{"compound": "monoclinic Pd3Au8", "space_group": "#12", "method": "r2SCAN meta-GGA", "magnetic moment per atom [μ_B/atom]": 0.00}
{"compound": "BiWO4", "space_group": "C2/m", "method": "r2SCAN+U", "magnetic moment per atom [μ_B/atom]": 0.00}
{"compound": "monoclinic CuNiO3", "space_group": "#11", "method": "r2SCAN meta-GGA", "magnetic moment per atom [μ_B/atom]": 0.00}
{"compound": "trigonal NbAuSn2", "space_group": "#152", "method": "r2SCAN meta-GGA", "magnetic moment per atom [μ_B/atom]": 0.00}
{"compound": "monoclinic AlNbO4", "space_group": "#13", "method": "r2SCAN meta-GGA", "magnetic moment per atom [μ_B/atom]": 0.00}
{"compound": "orthorhombic Re2Ru3Ir7", "space_group": "#38", "method": "r2SCAN meta-GGA", "magnetic moment per atom [μ_B/atom]": 0.00}
{"compound": "hexagonal BaMgAsF", "space_group": "#186", "method": "r2SCAN+rVV10", "magnetic moment per atom [μ_B/atom]": 0.00}
{"compound": "orthorhombic FeO", "space_group": "#62", "method": "r2SCAN+U", "magnetic moment per atom [μ_B/atom]": 0.00}
{"compound": "orthorhombic ScSi3", "space_group": "#74", "method": "r2SCAN meta-GGA", "magnetic moment per atom [μ_B/atom]": 0.00}
{"compound": "Si", "method": "HSE06 hybrid DFT", "magnetic moment per atom [μ_B/atom]": 0.00}
{"compound": "monoclinic LiMgMn3Si8B48", "space_group": "#6", "method": "r2SCAN meta-GGA", "magnetic moment per atom [μ_B/atom]": 0.23}
{"compound": "hexagonal Al2MoSe4", "space_group": "#194", "method": "r2SCAN+rVV10", "remark": "the magnetic order is undecided", "magnetic moment per atom [μ_B/atom]": 0.00}